First-principles data

NaTaSe2 [P-6m2] by DFT (r2SCAN) → net magnetic moment 0.00 μB per atom
TlHgF3 [Pm-3m] by hybrid DFT (HSE06) → net magnetic moment 0.00 μB per atom
Na3As-type K3As [P63/mmc, no. 194] by DFT (PBE) → net magnetic moment 0.00 μB per atom
defect pyrochlore CsFe2F6 [Fd-3m, no. 227] by DFT (r2SCAN) → net magnetic moment 0.00 μB per atom
AgSO4 [P-1, no. 2] by r²SCAN+D4 → net magnetic moment 0.00 μB per atom
La4Mg2PdGe3 [Immm] by DFT (r2SCAN) → net magnetic moment 0.00 μB per atom
chalcopyrite CuInSe2 by HSE06+D3 → net magnetic moment 0.00 μB per atom
AgCuVF8 [P-1, no. 2] by r²SCAN+U → net magnetic moment 0.00 μB per atom
KBaLaWO6 [F-43m] by DFT (r2SCAN) → net magnetic moment 0.00 μB per atom
LiFeSi2O6 [C2/c, no. 15] by DFT (PBE) → net magnetic moment 0.00 μB per atom
Ag2RuO2(AsO4) [C2/m, no. 12] by DFT (r2SCAN) → net magnetic moment 0.00 μB per atom
MnRhAs [F-43m, no. 216] by DFT (PBE) → net magnetic moment 1.02 μB per atom
RbEuF3 [Pnma] by DFT (PBE) → net magnetic moment 1.39 μB per atom
NbNiPt [Imm2] by DFT (r2SCAN) → net magnetic moment 0.00 μB per atom
ZrS2 [P63mc] by r²SCAN+rVV10 → net magnetic moment 0.00 μB per atom
Cs2AuSn2 [I-4, no. 82] by DFT (r2SCAN) → net magnetic moment 0.00 μB per atom
Sr2CuZnO4 [P4/mmm, no. 123] by DFT (r2SCAN) → net magnetic moment 0.00 μB per atom
antifluorite K2Te by r²SCAN+rVV10 → net magnetic moment 0.00 μB per atom
NiCoFeO4 [P4122, no. 91] by r²SCAN+U → net magnetic moment 0.43 μB per atom
NiCoAlO4 [P2/c, no. 13] by r²SCAN+U → net magnetic moment 0.00 μB per atom
BaBiO2I [C2/m, no. 12] by r²SCAN+rVV10 → net magnetic moment 0.00 μB per atom
Ra2BaPoO6 [Fm-3m, no. 225] by DFT (r2SCAN) → net magnetic moment 0.00 μB per atom
YAB (YAl3(BO3)4) [R32] by DFT (PBE) → net magnetic moment 0.00 μB per atom
LiBi3O4Cl2 [Amm2, no. 38] by r²SCAN+rVV10 → net magnetic moment 0.00 μB per atom
Zn5Te4S [I-4m2] by r²SCAN+rVV10 → net magnetic moment 0.00 μB per atom
Mn2NiCuSb2 [P-4m2, no. 115] by DFT (PBE) → net magnetic moment 1.45 μB per atom
FeScO2 [R-3m, no. 166] by r²SCAN+U → net magnetic moment 0.75 μB per atom
LiPrSb2 [P4/nmm] by r²SCAN+rVV10 (remark: 4f moments left out) → net magnetic moment 0.00 μB per atom
Cr3CN [Cmcm, no. 63] by DFT (r2SCAN) (remark: the magnetic order is undecided) → net magnetic moment 0.58 μB per atom
CaAg2GeS4 [I222, no. 23] by DFT (r2SCAN) → net magnetic moment 0.00 μB per atom
NaV2F6 [C2/m] by DFT (r2SCAN) (remark: the magnetic order is undecided) → net magnetic moment 0.56 μB per atom
CuTh2Te6 [Pm, no. 6] by r²SCAN+rVV10 → net magnetic moment 0.00 μB per atom